First-principles data

At the PBEsol level, trigonal LaNdO3 [P3m1] shows a largest spin moment on one atom of 3.038 μB. At the MACE-MPA-0 (machine-learned potential) level, VPtNi [Imm2] shows a lowest optical phonon at the zone centre (negative if imaginary) of 123.4 cm⁻¹.